Simulation summary

- Ca1 I4 Li2 (space group Cmmm, No. 65), (2 0 1)-oriented surface: r²SCAN+rVV10 surface energy 0.23 J/m²
- Ba1 Mg4 Si3 (space group P4/mmm, No. 123), (1 1 3)-oriented surface: r2SCAN surface energy 0.87 J/m²